First-principles data

formula & space group & case & functional & remark & result \\
\hline
homonuclear pair of neutral gallium atoms in isolation & - & lowest electronic state found, spin-unrestricted & scalar-relativistic r2SCAN & - & net number of unpaired electrons at 1.2 Å 2; net number of unpaired electrons at 1.3 Å 2; net number of unpaired electrons at 1.4 Å 2; net number of unpaired electrons at 1.5 Å 2; net number of unpaired electrons at 1.6 Å 2; net number of unpaired electrons at 1.8 Å 2 \\
clean molybdenum (110) surface & - & tetrakis(dimethylamido)molybdenum adsorbed on a full inhibitor layer of aniline (bound by aniline → C6H6N* + ½ H2; 2.6 per nm²), 1.54 nm² cell, gas at 10 Pa & transition-state theory on optB88-vdW//r2SCAN+rVV10 & not checked against measurements; with estimated vibrations & log10 of the equilibrium site occupancy (fraction of sites) by the intact molecule at 250 °C, neglecting reactions -6.9 \\
HCOOH/Ru(0001), clean surface & - & coverage 0.99 per nm², intact & r2SCAN+rVV10 & this method missed its lab check; at best metastable, as a reacted form is lower in r2SCAN+rVV10 & adsorption energy (negative if bound) -1.01 eV \\
amorphous SiO$_{2}$ film surface with an areal OH density of 4.1/nm² & - & MoO2Br2 adsorbed on a full inhibitor layer of bis(dimethylamino)dimethylsilane (bound by SiMe2(NMe2)2 + H* → SiC4H12N* + C2H7N; 2.1 per nm²), 1.45 nm² cell & HSE06-D3(BJ)//r2SCAN+rVV10 & not checked against measurements; one patch of a glass that a learned potential made; the slab has a lower form & molecular E$_{ads}$, negative for exothermic adsorption -0.81 eV \\
amorphous HfO$_{2}$ film surface with an areal OH density of 6.7/nm² & - & reaction O-H* + Hf(MeCp)2Me(OMe) → O-Hf(MeCp)2Me* + MeOH (Hf(MeCp)2Me(OMe) = methoxo(methyl)bis(methylcyclopentadienyl)hafnium) at a full inhibitor layer of butanethiol (bound by BuSH + OH* → C4H9S* + H2O; 3.3 per nm²), 1.19 nm² cell, gas at 10 Pa & transition-state theory on ωB97M-V//r2SCAN+rVV10 & not checked against measurements; a surface atom is drawn up, over an unknown barrier; an unconfirmed saddle; one patch of a glass that a learned potential made; other bonds change too; the separated products may be too high; with estimated vibrations & log10(net TOF / s⁻¹) at 150 °C, without competing reactions -10.2; log10(net TOF / s⁻¹) at 250 °C, without competing reactions -9.1; log10(net TOF / s⁻¹) at 350 °C, without competing reactions -8.4 \\
Se-site-doped 2H-WSe$_{2}$ (P63/mmc) with an atomic ratio As/(Se + As) of 1% (3.2×10²⁰ cm⁻³) & - & bulk layered crystal, periodic array of neutral dopants, at the undoped r2SCAN+rVV10 lattice & r2SCAN on r2SCAN+rVV10 geometries & the same calculation in HSE06 missed its lab check & SOC correction to m*$_{opt}$ for the undoped host with rigid bands filled to the same hole density -13 % \\
dissociation of Mo(NH)F$_{5}$* into MoF$_{5}$* and NH* on Mo/N-terminated β-Mo$_{2}$N(001) & - & - & rev-vdW-DF2 & this method puts whole depositions too far uphill & Δ$_{r}$E for separately adsorbed species -1.99 eV \\
Si(111) with one H on each top Si atom & - & etch step (*Si)SiF3 → *SiF + SiF2(g) (SiF2 leaving), 1.15 nm² cell & ωB97M-V//r2SCAN+rVV10 & r2SCAN+rVV10 missed its lab check on barriers & activation energy 2.13 eV; reverse activation energy from the adsorbed products 0.37 eV; highest overall barrier between any state and a later state, with the desorption step counted 2.13 eV \\
melt-quenched amorphous InGaZnO$_{4}$ (quench rate 270 K/ps) & - & O atom (neighbours Ga at 1.79 Å (which has 4 O), Ga at 1.82 Å (4 O), In at 2.55 Å (4 O); 2.3 Å from the defect) at an O vacancy (charge 0; the missing O was bonded to 2 In and 1 Ga; nearest metals In at 1.0 Å, In at 2.2 Å, Ga at 2.9 Å, Ga at 3.4 Å and Zn at 3.7 Å) & r²SCAN & not checked against measurements; a learned potential made the glass; the structure isn't a minimum in HSE06; with the core hole its sign may differ & O 1s binding energy shift without final-state effects, relative to the O average in the defect-free film -0.24 eV; initial-state O 1s core-level binding energy shift relative to the same atom in the defect-free structure -1.15 eV \\
amorphous indium gallium zinc oxide with an atomic ratio of In:Ga:Zn = 2:3:1 & - & O atom (bonded to 1 In, 1 Ga and 1 Zn; 3.34 Å from the defect) at interstitial H (charge -1; as a hydroxyl; nearest metals Ga at 2.5 Å, In at 2.5 Å, Ga at 2.6 Å, Ga at 3.0 Å and Ga at 3.0 Å) & r²SCAN & such values missed their lab check; a learned potential made the glass; it may ionize in a larger cell; metals trap two of the electrons, and in HSE06 such forms are almost never as stable as charge +1; the sign means little, as η is near 1 & C_Q(¹⁷O) 3.60 MHz; asymmetry parameter of the nuclear quadrupole interaction 0.93 \\
Ir & Fm-3m & free-standing 0.63 nm diameter [110] nanowire, 6 atoms per repeat, 300 K, current along the wire & r²SCAN & not checked against measurements; the relaxation wasn't fully converged; magnetic here, unlike the bulk, perhaps spuriously; functionals differ widely on its moments & ballistic conductance at -0.2 eV relative to the Fermi level 6.36 G₀; ballistic conductance at -0.1 eV relative to the Fermi level 6.93 G₀; ballistic conductance at +0.1 eV relative to the Fermi level 7.33 G₀; ballistic conductance at +0.2 eV relative to the Fermi level 6.96 G₀ \\
Al3Sc & Pm-3m & Cl trapped at a vacancy of Al, Cl next to 8 Al and 4 Sc, including the vacancy's formation, Cl taken from Cl2 gas, removed Al referred to the pure element & r²SCAN & not checked against measurements & solution energy without ZPE correction 1.46 eV; E$_{sol}$ (with ZPE) 1.46 eV \\
trisilylamine adsorbed on bare Rh(111) & - & coverage 1.01 per nm², reacted: split into Si3NH3 (on Rh) and 6 × H (on Rh), 6 Si-H bonds opened & r2SCAN+rVV10 & - & summed Bader charge over the original adsorbate atoms 1.47 e; ΔΦ$_{ads}$ -0.36 eV \\
gaseous CrMe2⁻ & - & anion of: dimethylchromium & ωB97M-V//ωB97X-D3(BJ) & - & multiplicity of the most stable spin state 6 \\
copper (Cu) & Fm-3m & Ru_Cu + H_i defect complex, 108-site supercell & r²SCAN & not checked against measurements; only an order of magnitude, with no vibrational entropy & base-10 logarithm of the mass-action constant for pair formation at 100 °C (dilute solution, concentrations per host atom) 5.0; base-10 logarithm of the mass-action constant for pair formation at 400 °C (dilute solution, concentrations per host atom) 3.1 \\
bare TiN(100) versus amorphous Si3N4 with 4.3 NH2 and 4.3 NH per nm² & - & initial uptake of tricarbonyl(trimethylenemethane)ruthenium after the inhibitor butanethiol (100 Pa; a full layer wherever it stays), precursor at 10 Pa & transition-state theory on optB88-vdW//r2SCAN+rVV10 (no better than guessing on published processes) & r2SCAN+rVV10 missed its lab check on sticking probabilities; first steps on ideal surfaces, not a film's selectivity; one patch of a glass that a learned potential made; the limits are for a further step that takes 1 s or no time; the slab has a lower form; this approach missed its lab check on selectivity; uptake on TiN(100) may be too low & lower limit of log10(uptake rate on TiN(100) / uptake rate on Si$_{3}$N$_{4}$) at 150 °C -55.7; lower limit of log10(uptake rate on TiN(100) / uptake rate on Si$_{3}$N$_{4}$) at 250 °C -45.4; lower limit of log10(uptake rate on TiN(100) / uptake rate on Si$_{3}$N$_{4}$) at 350 °C -38.5; log10 of the TiN(100)/Si$_{3}$N$_{4}$ uptake rate ratio, upper limit, at 150 °C -50.9; log10 of the TiN(100)/Si$_{3}$N$_{4}$ uptake rate ratio, upper limit, at 250 °C -40.1; log10 of the TiN(100)/Si$_{3}$N$_{4}$ uptake rate ratio, upper limit, at 350 °C -34.0 \\
gas-phase ion-pair formation e⁻ + PH2(SMe) → PH(SMe)⁺ + H⁻ + e⁻ & - & - & B2GP-PLYP-D3(BJ)//ωB97X-D3(BJ) & not checked against measurements & thermochemical onset at 0 K 10.14 eV \\
cubic BAs & F-43m & F migration by the interstitial mechanism, path: the lowest for long-range travel, charge -1 & r²SCAN & a rival form or path lies close; not checked against measurements & E$_{m}$(ΔV/V$_{0}$ = -1.5%, hydrostatic strain) 0.881 eV; E$_{m}$(ΔV/V$_{0}$ = +1.5%, hydrostatic strain) 0.788 eV; activation energy for migration in the most favorable orientation, (001) biaxial strain of -2% 0.778 eV; activation energy for migration in the most favorable orientation, (001) biaxial strain of +2% 0.651 eV; activation energy for migration in the most favorable orientation, uniaxially stressed along [110] to -1% strain 0.766 eV; activation energy for migration in the most favorable orientation, uniaxially stressed along [110] to +1% strain 0.679 eV \\
gas-phase dissociative electron attachment e⁻ + Si(allyl)Me3 → Si(allyl)Me2 + CH3⁻ & - & - & B2GP-PLYP-D3(BJ)//ωB97X-D3(BJ) & not checked against measurements & thermochemical onset at 0 K 3.88 eV \\
isolated Ti⁰–I⁰ atom pair & - & lowest electronic state found, relative to the separate atoms & scalar-relativistic r2SCAN & not checked against measurements; r2SCAN's free Ti atom has a configuration that isn't the lowest in CCSD(T) & two-body interaction energy at 1.6 Å separation 15.91 eV; two-body interaction energy at 1.8 Å separation 5.388 eV; two-body interaction energy at 2 Å separation 0.191 eV; two-body interaction energy at 2.2 Å separation -2.273 eV; two-body interaction energy at 2.4 Å separation -3.285 eV \\
gas-phase reaction SiBr3Cl → SiBr2Cl + Br & - & - & ωB97M(2)//PBE0-D3(BJ) & - & reaction enthalpy Δ$_{r}$H at T = 298 K 375.2 kJ/mol \\
pristine TiN(100) & - & bis(ethylbenzene)molybdenum adsorbed on a full inhibitor layer of ethanol (bound by EtOH → C2H5O* + ½ H2; 6.7 per nm²), less one molecule per cell,, 1.78 nm² cell & transition-state theory on rev-vdW-DF2//r2SCAN+rVV10 & not checked against measurements; with estimated vibrations & Arrhenius activation energy of molecular desorption at 250 °C 0.62 eV; 150 °C rate constant for desorption as the intact molecule, as log10(k/s⁻¹) 11.0; 250 °C rate constant for desorption as the intact molecule, as log10(k/s⁻¹) 12.5 \\
gas-phase reaction Ga(OH)3 → Ga(OH)2 + OH & - & - & CCSD(T)//PBE0-D3(BJ) & not checked against measurements & bond dissociation enthalpy (BDE) at 298 K 433.2 kJ/mol \\
CuAu-type InGaAs$_{2}$ & - & O substitutional on As (OAs), In and Ga in alternate (001) planes (the real alloy is mostly random), charge +1, atom: In with 1 O at 2.22 Å and 3 As at 2.62 to 2.68 Å, 2.2 Å from the defect & HSE06 ΔSCF on r2SCAN geometries & such values missed their lab check, which had only other elements; one k-point can split like atoms by about 0.3 eV & In 3d binding energy shift with respect to the pristine bulk 0.56 eV \\